Relaxed structures from a DFT study of S on C's site at the C core of the 90° Shockley partial in SiC (F-43m)

They can include metastable forms and reference structures, such as a clean host or a free molecule. Learned potentials proposed many of the starting structures, and made any amorphous part.

The defect in the dipole's cell (C287SSi288), relaxed in r2SCAN:
576
Lattice="15.0888 -15.1411 0.0158 16.9147 15.1411 -0.0209 0 0 12.3218" pbc="T T T"
C 17.397 -10.395 0.008
Si 13.847 -9.774 0.009
C 8.436 -7.892 0.01
C 13.825 -7.882 0.007
C 19.138 -7.866 0.008
Si 15.612 -7.251 0.009
Si 20.908 -7.247 0.006
C 15.642 -5.364 0.012
C 20.928 -5.378 0.015
Si 22.699 -4.779 0.026
Si 6.599 -4.694 0.008
Si 12.089 -4.717 0.004
Si 17.431 -4.73 0.011
C 22.754 -2.904 0.043
C 27.878 -2.941 0.011
C 6.525 -2.805 0.004
C 12.188 -2.828 0.005
C 17.523 -2.845 0.016
Si 2.88 -2.193 0.007
Si 14.027 -2.2 0.01
Si 19.318 -2.209 0.011
C 2.625 -0.306 0.03
C 14.277 -0.318 0.012
C 19.504 -0.322 0.031
Si 0.824 0.321 0.001
Si 16.074 0.318 0.006
Si 6.052 0.363 0.016
C 16.261 2.208 0.008
C 21.586 2.185 0.033
C 27.299 2.151 0.008
C 11.064 2.343 -0.003
Si 18.057 2.841 0.009
Si 29.083 2.831 -0.002
Si 12.816 2.894 0.005
C 18.141 4.735 0.006
C 23.519 4.691 0.03
C 12.863 4.759 0.008
Si 25.345 5.325 0.008
Si 14.624 5.373 0.006
Si 19.929 5.365 0.011
C 9.341 7.243 -0.001
C 14.636 7.25 0.004
C 19.959 7.26 0.001
Si 11.107 7.846 0.018
Si 16.398 7.886 -0.002
Si 21.745 7.894 0.002
C 11.092 9.706 0.041
C 16.367 9.773 -0.009
C 21.729 9.792 -0.008
Si 12.841 10.337 0.004
Si 18.129 10.411 -0.011
Si 14.495 12.898 -0.016
Si 10.906 0.499 0.143
Si 24.518 -2.376 0.166
Si 23.339 2.821 0.261
C 25.064 -0.536 0.598
Si 8.808 0.506 1.169
C 26.602 -0.51 1.311
C 13.071 -12.937 1.547
Si 14.83 -12.292 1.55
C 14.743 -10.404 1.548
C 20.031 -10.364 1.533
Si 11.134 -9.803 1.549
Si 16.512 -9.767 1.549
C 11.127 -7.889 1.544
C 16.493 -7.882 1.549
C 21.776 -7.88 1.543
Si 12.931 -7.253 1.549
Si 18.264 -7.246 1.549
C 7.548 -5.299 1.544
Si 9.366 -4.661 1.508
C 9.406 -2.735 1.45
Si 26.981 -2.349 1.545
Si 11.334 -2.154 1.532
C 22.116 -0.378 1.523
Si 30.213 0.307 1.516
C 3.263 2.231 1.533
C 13.636 2.214 1.548
C 8.443 2.319 1.469
Si 26.266 2.732 1.542
Si 4.984 2.908 1.518
Si 10.194 2.946 1.529
C 15.487 4.733 1.547
C 26.238 4.663 1.532
C 10.216 4.793 1.542
Si 6.697 5.406 1.512
Si 11.986 5.375 1.547
Si 17.263 5.369 1.546
C 17.287 7.26 1.54
C 22.658 7.264 1.547
Si 13.75 7.863 1.546
Si 19.063 7.897 1.54
C 13.726 9.736 1.546
C 19.041 9.791 1.532
Si 15.471 10.389 1.533
Si 20.819 10.435 1.531
C 15.391 12.274 1.522
Si 17.124 12.929 1.521
C 16.916 14.821 1.521
Si 23.548 -7.293 1.553
Si 7.54 -7.229 1.556
C 12.962 -5.355 1.551
C 18.291 -5.367 1.552
C 23.546 -5.448 1.562
Si 25.3 -4.855 1.621
Si 14.77 -4.73 1.553
Si 20.067 -4.748 1.553
C 20.141 -2.867 1.554
C 3.829 -2.811 1.552
C 14.866 -2.84 1.559
Si 21.914 -2.271 1.563
Si 16.681 -2.204 1.556
Si 5.613 -2.142 1.567
C 5.341 -0.256 1.613
C 11.745 -0.304 1.595
C 16.877 -0.316 1.564
Si 3.488 0.346 1.562
Si 13.488 0.323 1.569
Si 18.682 0.313 1.552
C 18.909 2.208 1.562
Si 15.411 2.846 1.551
Si 20.718 2.826 1.58
C 20.819 4.73 1.559
Si 22.622 5.355 1.584
C 11.991 7.235 1.555
C 25.281 -3.015 1.707
C 24.353 2.1 1.653
Si 23.877 0.202 1.826
C 9.084 -0.279 2.895
Si 27.423 0.253 2.935
Si 8.599 -2.105 3.023
C 29.302 -0.339 2.999
C 27.243 2.158 3.042
Si 7.576 2.95 3.018
C 7.578 4.803 3.046
Si 14.48 12.91 3.047
C 15.724 -12.925 3.088
Si 17.472 -12.283 3.093
C 12.051 -10.424 3.083
C 17.398 -10.4 3.088
Si 13.838 -9.781 3.086
Si 19.153 -9.756 3.084
C 8.437 -7.885 3.091
C 13.823 -7.888 3.087
C 19.133 -7.885 3.087
Si 15.61 -7.254 3.088
Si 20.897 -7.27 3.086
Si 10.235 -7.231 3.082
C 15.644 -5.366 3.09
C 20.904 -5.414 3.092
C 10.254 -5.305 3.071
Si 22.672 -4.846 3.096
Si 12.079 -4.705 3.091
Si 17.432 -4.732 3.091
Si 6.65 -4.635 3.091
C 22.676 -3.021 3.095
C 27.867 -2.916 3.088
C 12.157 -2.809 3.103
C 17.528 -2.846 3.093
C 6.647 -2.67 3.091
Si 2.875 -2.195 3.086
Si 14.015 -2.193 3.102
Si 19.32 -2.221 3.093
C 2.637 -0.305 3.087
C 14.268 -0.31 3.13
C 19.52 -0.33 3.087
Si 0.841 0.324 3.07
Si 10.855 0.344 3.097
Si 16.068 0.323 3.113
Si 21.317 0.264 3.053
C 11.006 2.234 3.065
C 16.258 2.213 3.096
C 21.63 2.164 3.111
C 5.821 2.353 3.07
Si 12.78 2.849 3.082
Si 18.051 2.848 3.098
Si 29.038 2.818 3.052
C 12.842 4.727 3.085
C 18.141 4.743 3.089
C 23.533 4.683 3.121
Si 25.343 5.329 3.083
Si 9.341 5.399 3.078
Si 14.612 5.357 3.086
Si 19.933 5.374 3.094
C 14.63 7.237 3.084
C 9.34 7.25 3.086
C 19.967 7.276 3.082
Si 11.111 7.837 3.1
Si 16.393 7.881 3.08
Si 21.76 7.917 3.084
C 11.102 9.685 3.121
C 16.367 9.767 3.073
C 21.76 9.835 3.072
Si 12.837 10.346 3.087
Si 18.127 10.409 3.071
C 18.037 12.296 3.061
Si 24.361 -2.361 3.249
Si 6.016 0.504 3.216
Si 23.509 2.751 3.197
C 23.85 -0.519 3.691
Si 8.104 0.512 4.254
C 22.311 -0.497 4.424
C 26.764 -0.386 4.501
C 13.042 -12.94 4.612
Si 14.814 -12.3 4.623
C 14.737 -10.409 4.626
C 20.03 -10.361 4.633
Si 11.15 -9.781 4.624
Si 16.508 -9.771 4.628
C 11.139 -7.874 4.62
C 16.49 -7.885 4.629
C 21.779 -7.877 4.626
Si 23.549 -7.282 4.642
Si 7.538 -7.228 4.632
Si 12.937 -7.248 4.626
Si 18.262 -7.25 4.628
C 12.971 -5.353 4.625
C 18.289 -5.372 4.631
C 23.549 -5.428 4.648
C 7.547 -5.301 4.63
Si 20.065 -4.76 4.632
Si 9.363 -4.663 4.623
Si 14.777 -4.729 4.631
C 20.139 -2.887 4.633
C 3.812 -2.828 4.621
C 14.881 -2.842 4.634
C 9.399 -2.737 4.621
Si 21.914 -2.326 4.622
Si 26.974 -2.283 4.609
Si 16.696 -2.203 4.636
Si 5.578 -2.143 4.628
C 16.922 -0.317 4.64
Si 3.427 0.338 4.646
Si 18.726 0.315 4.63
Si 30.169 0.305 4.561
C 3.258 2.231 4.622
C 13.62 2.218 4.631
C 18.926 2.21 4.632
C 8.434 2.321 4.554
Si 15.402 2.846 4.63
Si 20.748 2.825 4.632
Si 26.338 2.803 4.618
Si 4.981 2.914 4.622
Si 10.189 2.901 4.604
C 15.482 4.734 4.628
C 20.824 4.729 4.63
C 26.277 4.71 4.611
C 10.212 4.765 4.614
Si 6.699 5.405 4.598
Si 11.982 5.361 4.627
Si 17.259 5.37 4.627
Si 22.63 5.352 4.639
C 11.992 7.221 4.633
C 17.284 7.259 4.622
C 22.657 7.267 4.623
Si 13.749 7.858 4.624
Si 19.06 7.896 4.62
C 13.727 9.731 4.618
C 19.037 9.786 4.611
Si 15.468 10.393 4.609
Si 20.813 10.428 4.61
C 15.385 12.283 4.592
Si 17.121 12.932 4.596
C 16.903 14.825 4.578
Si 25.31 -4.838 4.671
C 25.293 -2.987 4.707
Si 11.289 -2.156 4.657
C 5.168 -0.282 4.683
C 11.558 -0.272 4.704
Si 13.417 0.337 4.662
C 24.556 2.137 4.71
Si 25.012 0.239 4.892
C 7.825 -0.284 5.963
Si 27.586 0.251 6.043
C 27.867 -2.929 6.142
Si 8.319 -2.137 6.095
C 19.631 -0.332 6.124
C 29.38 -0.342 6.11
Si 21.516 0.259 6.088
C 21.672 2.168 6.139
C 27.27 2.154 6.145
C 5.873 2.258 6.147
Si 29.048 2.827 6.141
Si 7.585 2.937 6.106
C 7.576 4.792 6.133
C 18.038 12.3 6.141
Si 14.484 12.902 6.129
C 15.715 -12.926 6.165
Si 17.463 -12.281 6.171
C 12.056 -10.416 6.164
C 17.397 -10.395 6.169
Si 13.841 -9.777 6.168
Si 19.151 -9.737 6.166
C 8.44 -7.881 6.172
C 13.825 -7.883 6.168
C 19.139 -7.864 6.168
Si 15.613 -7.251 6.17
Si 10.241 -7.239 6.161
Si 20.91 -7.246 6.168
C 15.647 -5.362 6.173
C 20.932 -5.375 6.174
C 10.27 -5.329 6.151
Si 22.706 -4.778 6.19
Si 6.599 -4.692 6.169
Si 12.091 -4.715 6.165
Si 17.438 -4.729 6.174
C 22.763 -2.894 6.19
C 6.525 -2.803 6.167
C 12.191 -2.825 6.167
C 17.542 -2.841 6.175
Si 2.879 -2.192 6.169
Si 14.031 -2.198 6.173
Si 19.347 -2.216 6.172
C 2.623 -0.306 6.191
C 14.28 -0.316 6.175
Si 0.82 0.322 6.161
Si 16.079 0.322 6.169
Si 6.053 0.364 6.179
C 16.259 2.212 6.169
C 11.062 2.344 6.16
Si 18.055 2.845 6.165
Si 23.528 2.762 6.171
Si 12.814 2.895 6.169
C 18.139 4.738 6.166
C 23.539 4.693 6.169
C 12.861 4.759 6.171
Si 25.347 5.335 6.151
Si 9.342 5.388 6.153
Si 14.621 5.375 6.169
Si 19.93 5.365 6.163
C 9.34 7.242 6.163
C 14.635 7.251 6.166
C 19.959 7.262 6.161
Si 11.11 7.836 6.172
Si 16.396 7.889 6.161
Si 21.745 7.9 6.158
C 11.098 9.687 6.184
C 16.367 9.774 6.153
C 21.729 9.796 6.153
Si 12.836 10.343 6.152
Si 18.128 10.413 6.151
Si 24.543 -2.339 6.293
Si 10.904 0.5 6.308
C 25.088 -0.511 6.646
Si 8.807 0.507 7.333
C 26.623 -0.511 7.415
C 9.408 -2.734 7.612
C 8.442 2.32 7.632
C 13.064 -12.94 7.69
Si 14.825 -12.295 7.703
C 14.742 -10.405 7.707
C 20.031 -10.362 7.694
Si 11.137 -9.803 7.703
Si 16.512 -9.766 7.709
C 11.13 -7.888 7.705
C 16.496 -7.88 7.709
C 21.776 -7.876 7.705
Si 12.933 -7.252 7.709
Si 23.544 -7.284 7.718
Si 7.542 -7.226 7.712
Si 18.269 -7.241 7.71
C 12.966 -5.353 7.711
C 18.3 -5.361 7.713
C 23.544 -5.436 7.729
C 7.549 -5.298 7.706
Si 9.367 -4.66 7.668
Si 14.775 -4.728 7.713
Si 20.08 -4.736 7.718
C 20.169 -2.854 7.717
C 3.828 -2.811 7.714
C 14.878 -2.837 7.717
Si 26.978 -2.349 7.681
Si 11.335 -2.152 7.693
Si 16.7 -2.202 7.714
Si 21.956 -2.243 7.737
Si 5.612 -2.142 7.728
C 22.201 -0.355 7.689
C 16.925 -0.316 7.7
Si 3.486 0.347 7.723
Si 13.49 0.326 7.729
Si 18.759 0.306 7.685
Si 30.184 0.303 7.662
C 24.373 2.123 7.746
C 3.263 2.232 7.693
C 13.637 2.216 7.71
C 18.933 2.203 7.694
Si 26.267 2.73 7.682
Si 15.412 2.848 7.711
Si 20.745 2.809 7.679
Si 4.984 2.909 7.679
Si 10.193 2.947 7.692
C 15.487 4.735 7.708
C 20.829 4.72 7.697
C 26.245 4.666 7.687
C 10.216 4.794 7.705
Si 6.697 5.409 7.674
Si 11.985 5.376 7.71
Si 17.263 5.37 7.706
Si 22.626 5.362 7.691
C 11.99 7.236 7.716
C 17.287 7.26 7.702
C 22.659 7.268 7.699
Si 13.747 7.867 7.705
Si 19.063 7.897 7.699
C 13.721 9.741 7.699
C 19.041 9.791 7.694
Si 15.466 10.393 7.691
Si 20.819 10.435 7.693
C 15.382 12.277 7.674
Si 17.117 12.93 7.678
C 16.898 14.822 7.673
Si 25.308 -4.871 7.753
C 25.305 -3.06 7.794
C 5.34 -0.255 7.775
C 11.747 -0.302 7.756
Si 24.008 0.207 7.936
C 9.085 -0.279 9.057
Si 27.379 0.204 9.105
Si 23.354 2.85 9.087
C 15.721 -12.925 9.245
C 12.053 -10.43 9.243
C 17.399 -10.397 9.249
Si 13.843 -9.782 9.245
Si 19.155 -9.75 9.245
C 13.825 -7.888 9.247
C 19.139 -7.877 9.249
Si 15.613 -7.252 9.249
Si 20.904 -7.252 9.249
Si 10.237 -7.23 9.24
C 10.254 -5.306 9.231
Si 12.081 -4.704 9.25
C 27.866 -2.919 9.24
Si 2.871 -2.195 9.246
Si 8.599 -2.105 9.184
C 2.63 -0.305 9.246
C 19.548 -0.325 9.233
C 29.296 -0.341 9.161
Si 0.831 0.323 9.227
C 27.26 2.137 9.191
C 11.007 2.235 9.226
C 16.271 2.21 9.248
C 21.607 2.185 9.248
C 5.821 2.355 9.231
Si 18.068 2.839 9.244
Si 29.063 2.805 9.199
Si 12.782 2.851 9.244
Si 7.575 2.952 9.18
C 12.842 4.73 9.248
C 18.148 4.736 9.243
C 7.578 4.805 9.208
Si 25.353 5.328 9.224
Si 9.34 5.403 9.239
Si 14.612 5.36 9.247
Si 19.939 5.366 9.241
C 14.628 7.24 9.245
C 9.338 7.254 9.247
C 19.97 7.27 9.238
Si 16.392 7.882 9.241
Si 21.761 7.912 9.24
C 16.362 9.769 9.233
C 21.761 9.831 9.233
Si 12.833 10.346 9.242
Si 18.124 10.409 9.231
C 18.032 12.297 9.22
Si 14.478 12.913 9.204
Si 17.47 -12.282 9.252
C 8.439 -7.89 9.252
C 15.648 -5.364 9.251
C 20.919 -5.391 9.258
Si 22.684 -4.789 9.267
Si 17.439 -4.728 9.254
Si 6.651 -4.636 9.252
C 22.727 -2.946 9.277
C 12.16 -2.808 9.262
C 17.54 -2.843 9.254
C 6.646 -2.671 9.252
Si 24.476 -2.349 9.324
Si 14.021 -2.192 9.259
Si 19.342 -2.211 9.261
C 14.283 -0.31 9.28
Si 10.856 0.345 9.258
Si 16.092 0.32 9.258
Si 21.392 0.255 9.283
C 23.524 4.709 9.26
Si 11.109 7.843 9.262
C 11.097 9.692 9.28
C 24.552 -0.571 9.428
Si 6.015 0.505 9.377
Si 8.104 0.513 10.414
Si 30.166 0.297 10.724
C 8.434 2.322 10.714
C 16.903 14.824 10.742
C 13.048 -12.944 10.776
Si 14.82 -12.301 10.784
C 14.739 -10.41 10.788
C 20.031 -10.358 10.794
Si 11.171 -9.767 10.785
Si 16.51 -9.77 10.789
C 11.14 -7.871 10.781
C 16.492 -7.884 10.79
C 21.78 -7.872 10.787
Si 23.549 -7.272 10.801
Si 7.538 -7.234 10.793
Si 12.941 -7.245 10.786
Si 18.264 -7.245 10.789
C 12.97 -5.353 10.785
C 18.291 -5.369 10.794
C 23.551 -5.417 10.81
C 7.547 -5.306 10.791
Si 25.31 -4.827 10.838
Si 9.362 -4.665 10.783
Si 14.777 -4.729 10.79
Si 20.068 -4.74 10.797
C 20.149 -2.877 10.805
C 3.81 -2.83 10.781
C 14.879 -2.842 10.792
C 9.399 -2.739 10.781
Si 27.017 -2.317 10.792
Si 11.291 -2.156 10.816
Si 16.695 -2.204 10.792
Si 21.932 -2.219 10.812
Si 5.577 -2.143 10.788
C 22.059 -0.409 10.816
C 26.899 -0.435 10.765
C 5.166 -0.282 10.842
C 16.918 -0.319 10.793
Si 3.424 0.338 10.805
Si 13.425 0.336 10.816
Si 18.725 0.306 10.788
C 3.256 2.232 10.782
C 13.626 2.217 10.788
C 18.928 2.206 10.79
Si 15.411 2.843 10.786
Si 20.734 2.832 10.797
Si 4.98 2.915 10.782
Si 10.189 2.901 10.764
Si 26.565 2.851 10.768
C 15.486 4.731 10.786
C 20.819 4.731 10.79
C 26.283 4.707 10.773
C 10.212 4.766 10.774
Si 22.614 5.349 10.801
Si 6.7 5.409 10.758
Si 11.981 5.366 10.79
Si 17.264 5.365 10.784
C 11.989 7.23 10.798
C 17.286 7.255 10.78
C 22.657 7.259 10.786
Si 13.748 7.861 10.786
Si 19.062 7.891 10.779
C 13.723 9.734 10.781
C 19.037 9.782 10.77
Si 15.466 10.393 10.771
Si 20.813 10.425 10.771
C 15.38 12.283 10.756
Si 17.118 12.931 10.757
C 25.308 -2.975 10.886
C 11.564 -0.273 10.861
S 24.487 2.05 10.861
Si 25.097 -0.134 11.025
C 7.825 -0.285 12.122
C 15.715 -12.926 12.329
Si 17.464 -12.282 12.332
C 12.061 -10.414 12.329
Si 19.151 -9.737 12.327
Si 10.239 -7.242 12.325
C 10.267 -5.333 12.312
Si 8.319 -2.138 12.255
C 29.414 -0.344 12.305
Si 27.631 0.242 12.273
Si 21.348 0.258 12.292
C 5.873 2.258 12.306
Si 7.586 2.937 12.266
C 7.577 4.792 12.292
Si 9.342 5.389 12.312
C 18.039 12.299 12.302
